First-principles data

| Formula | Symmetry | Functional | Volume per atom [Å^3/atom] |
|---|---|---|---|
| ordered Sr$_{0.5}$Ca$_{0.5}$ZrO$_{3}$ | P4mm, No. 99 | MACE-MPA-0+D3(BJ) (machine-learned potential) | 14.6 |
| Bi$_{3}$Sn$_{2}$Pd$_{3}$Au$_{7}$ | P3m1, No. 156 | PBE | 22.6 |